Simulation summary

[HSE06+D3] Cu3Sn4Se2I7 in P3m1: magnetization M = 0.00 μB/atom
[r²SCAN] RhGa2Al in P42/mnm, No. 136: magnetization M = 0.00 μB/atom